Q: What does SevenNet-l3i5 (machine-learned potential) give for EuNiZnAl2 (Fmm2)?
A: The atomic volume is 19.0 Å³ per atom.